Within r²SCAN+rVV10, the band of the O-H stretch of hydrogen-bonded OH bonded to Hf and Si (one mode per cell) at the reacting site after the step Hf-O-H* + InMe3 → Hf-O-InMe2* + CH4 (earlier: HfCl4 binds at O-H and loses Cl as HCl, then H2O replaces the grafted group's Cl with OH, releasing HCl (three times)) on α-cristobalite SiO₂(101) with a single-silanol density of 4.9 nm⁻² (1.6 nm² per periodic cell) (remark: not checked against measurements; the product may have lower forms) is found to have an infrared intensity (per cell, field normal to the surface) of 26 km/mol.